DFT results

- K3Rh(C2O4)2Cl2·4H2O (#12): r²SCAN Bader partial charge averaged over K sites 0.90 e, Bader partial charge averaged over Rh sites 1.30 e, Bader partial charge averaged over H sites 0.60 e, Bader partial charge averaged over C sites 1.72 e, Bader partial charge averaged over O sites -1.21 e, Bader partial charge averaged over Cl sites -0.59 e
- La2Rh3AuSn4 (#115): r²SCAN Bader partial charge averaged over La sites 1.60 e, Bader partial charge averaged over Rh sites -1.05 e, Bader partial charge averaged over Au sites -0.95 e, Bader partial charge averaged over Sn sites 0.22 e
- CaPtAs (#187): r²SCAN Bader partial charge averaged over Ca sites 1.47 e, Bader partial charge averaged over Pt sites -1.01 e, Bader partial charge averaged over As sites -0.47 e
- Zr3FeIr2ZnAl2 (Amm2): r²SCAN Bader partial charge averaged over Zr sites 1.59 e, Bader partial charge averaged over Fe sites -1.81 e, Bader partial charge averaged over Ir sites -2.55 e, Bader partial charge averaged over Zn sites -0.27 e, Bader partial charge averaged over Al sites 1.20 e
- Ho2Al3Ge4 (Cmce): r²SCAN Bader partial charge averaged over Ho sites 1.55 e, Bader partial charge averaged over Al sites 1.51 e, Bader partial charge averaged over Ge sites -1.91 e
- La3Ru2Ga3 (#12): r²SCAN Bader partial charge averaged over La sites 1.25 e, Bader partial charge averaged over Ru sites -1.02 e, Bader partial charge averaged over Ga sites -0.58 e
- Sr3Pd2Sn3 (#12): r²SCAN Bader partial charge averaged over Sr sites 1.36 e, Bader partial charge averaged over Pd sites -0.94 e, Bader partial charge averaged over Sn sites -0.73 e
- CsK5Ru2O9 (#62): r²SCAN Bader partial charge averaged over Cs sites 0.88 e, Bader partial charge averaged over K sites 0.84 e, Bader partial charge averaged over Ru sites 2.09 e, Bader partial charge averaged over O sites -1.03 e
- Sc3Sn4 (#63): r²SCAN Bader partial charge averaged over Sc sites 1.46 e, Bader partial charge averaged over Sn sites -1.10 e
- C3H4N2O2 (#15): r²SCAN+rVV10 Bader partial charge averaged over C sites 1.29 e, Bader partial charge averaged over H sites 0.32 e, Bader partial charge averaged over O sites -1.26 e, Bader partial charge averaged over N sites -1.33 e
- SrAu2Al (#62): r²SCAN Bader partial charge averaged over Sr sites 1.42 e, Bader partial charge averaged over Au sites -1.47 e, Bader partial charge averaged over Al sites 1.52 e
- MgNiCo2O6 (#2): r²SCAN+U Bader partial charge averaged over Mg sites 1.76 e, Bader partial charge averaged over Ni sites 1.34 e, Bader partial charge averaged over Co sites 1.65 e, Bader partial charge averaged over O sites -1.07 e